Computed values

crystal & space group & theory & calculated E_gap with SO coupling [eV] \\
\hline
Au2Hf3Zn4 & C2/m & r2SCAN & 0.00 \\
As8IrPd3 & R-3 & r2SCAN & 0.00 \\
K2S2Tl & Cmc21 & HSE06 & 0.00 \\